DFT (PBEsol) run on RbNaS (rubidium sodium sulfide) (No. 216) finished: minimum optical phonon frequency ω_min at the Γ point (imaginary modes negative) = 110.8 1/cm, direction-averaged optical dielectric constant = 3.501, n_∞ (orientational average) = 1.871, birefringence Δn (n_e − n_o) = 0.000
PET-OMat-S (machine-learned potential) run on Co2AlSi2 (P-3m1), +0.75% biaxial strain in the (10-10) plane finished: minimum optical phonon frequency ω_min at the Γ point (imaginary modes negative) = 192.7 1/cm
r2SCAN meta-GGA run on CuSn2 intermetallic (No. 225), lattice parameters set to IrSn2 values finished: minimum optical phonon frequency ω_min at the Γ point (imaginary modes negative) = 120.1 1/cm
rVV10 run on ZrSe3 (zirconium selenide) (No. 11), uniaxial [010] strain of +2% finished: minimum optical phonon frequency ω_min at the Γ point (imaginary modes negative) = 39.69 1/cm
rVV10 run on VW3Se7Te (P3m1) finished: minimum optical phonon frequency ω_min at the Γ point (imaginary modes negative) = 13.84 1/cm
PET-OMAD-S (machine-learned potential) run on InAlBAs3 (No. 31) finished: minimum optical phonon frequency ω_min at the Γ point (imaginary modes negative) = 47.08 1/cm, lattice thermal conductivity (κ_xx + κ_yy + κ_zz)/3 at 300 K = 14.26 W/m-K, mean phonon thermal conductivity κ_ph at 300 K, excluding phonon-isotope scattering = 14.34 W/m-K
r2SCAN meta-GGA run on ScAl5N6 (scandium aluminum nitride) (No. 115) finished: minimum optical phonon frequency ω_min at the Γ point (imaginary modes negative) = 127.8 1/cm, lattice thermal conductivity (κ_xx + κ_yy + κ_zz)/3 at 300 K = 110.7 W/m-K, κ_lat ⊥ c at 300 K = 141.8 W/m-K, κ_L along the c axis at 300 K = 48.69 W/m-K, mean phonon thermal conductivity κ_ph at 300 K, excluding phonon-isotope scattering = 110.8 W/m-K
r2SCAN meta-GGA run on RhGe2 (rhodium germanide) (No. 225) finished: minimum optical phonon frequency ω_min at the Γ point (imaginary modes negative) = 162.1 1/cm
r2SCAN meta-GGA run on full-Heusler MnCo2Sn, uniaxial [110] strain of -3% finished: minimum optical phonon frequency ω_min at the Γ point (imaginary modes negative) = 202.8 1/cm
r2SCAN meta-GGA run on GaB3Sb2As2 (No. 8), uniaxial [010] strain of -1% (remark: doubtful: differences from other cells or methods may come from unequal k-meshes, smearings or other settings) finished: minimum optical phonon frequency ω_min at the Γ point (imaginary modes negative) = 40.99 1/cm
DFT (PBEsol) run on Li3AgBr3I (Cm) finished: minimum optical phonon frequency ω_min at the Γ point (imaginary modes negative) = 36.54 1/cm, direction-averaged optical dielectric constant = 3.379, n_∞ (orientational average) = 1.838
r2SCAN meta-GGA run on NaRa2O6Br (No. 225), lattice parameters set to NaRa2O6I values finished: minimum optical phonon frequency ω_min at the Γ point (imaginary modes negative) = 85.50 1/cm, birefringence Δn (n_e − n_o) = 0.000
r2SCAN meta-GGA run on RbK4CuO2S (No. 123) finished: minimum optical phonon frequency ω_min at the Γ point (imaginary modes negative) = 52.95 1/cm
PET-OMAD-S (machine-learned potential) run on In7P2As4Sb (No. 160) finished: minimum optical phonon frequency ω_min at the Γ point (imaginary modes negative) = 23.44 1/cm, lattice thermal conductivity (κ_xx + κ_yy + κ_zz)/3 at 300 K = 8.152 W/m-K, κ_lat ⊥ c at 300 K = 8.854 W/m-K, κ_L along the c axis at 300 K = 6.750 W/m-K, mean phonon thermal conductivity κ_ph at 300 K, excluding phonon-isotope scattering = 8.167 W/m-K
MACE-MPA-0 (machine-learned potential) run on CoRh2In (Fm-3m) finished: minimum optical phonon frequency ω_min at the Γ point (imaginary modes negative) = 99.07 1/cm
r2SCAN+rVV10 run on Hf2TiS6 (C2/m) (remark: doubtful) finished: minimum optical phonon frequency ω_min at the Γ point (imaginary modes negative) = 35.62 1/cm
DFT (PBEsol) run on CsRbAgSb (cesium rubidium silver antimonide) (No. 40), (001) plane strained biaxially by +1.5% finished: minimum optical phonon frequency ω_min at the Γ point (imaginary modes negative) = 30.02 1/cm
r2SCAN meta-GGA run on InCdGaF6 (indium cadmium gallium fluoride) (No. 149), ε_biax = +3.6% in the (0001) plane, all other strains zero finished: minimum optical phonon frequency ω_min at the Γ point (imaginary modes negative) = 31.23 1/cm, direction-averaged optical dielectric constant = 2.516, n_∞ (orientational average) = 1.586, birefringence Δn (n_e − n_o) = -0.018
WC run on eta-AuSn4 (No. 68) finished: minimum optical phonon frequency ω_min at the Γ point (imaginary modes negative) = 32.75 1/cm
PET-MAD-S 1.6 (machine-learned potential) run on Ga2AlAsBi2 (No. 156) (remark: metallic, and in good metals electrons carry most of the heat; the lattice part leaves out scattering by electrons, so may be too high) finished: minimum optical phonon frequency ω_min at the Γ point (imaginary modes negative) = 35.63 1/cm, lattice thermal conductivity (κ_xx + κ_yy + κ_zz)/3 at 300 K = 9.560 W/m-K, κ_lat ⊥ c at 300 K = 10.46 W/m-K, κ_L along the c axis at 300 K = 7.756 W/m-K, mean phonon thermal conductivity κ_ph at 300 K, excluding phonon-isotope scattering = 9.610 W/m-K
rVV10 run on MoBr6 (molybdenum bromide) (No. 148), under 8 GPa pressure finished: minimum optical phonon frequency ω_min at the Γ point (imaginary modes negative) = 73.22 1/cm
DFT-LDA run on Ni2AuGa (P4/mmm) finished: minimum optical phonon frequency ω_min at the Γ point (imaginary modes negative) = 103.0 1/cm
SevenNet-l3i5 (machine-learned potential) run on VFe4AlSi2 (vanadium iron aluminum silicide) (No. 166), ε_biax = -2.25% in the (10-10) plane, all other strains zero finished: minimum optical phonon frequency ω_min at the Γ point (imaginary modes negative) = 139.5 1/cm
DFT (PBEsol) run on CdO (R3m) finished: minimum optical phonon frequency ω_min at the Γ point (imaginary modes negative) = 32.51 1/cm